Simulation summary

FeCo2(001) surface [P4/mmm, #123] by RPBE -> surface energy 2.2 J/m²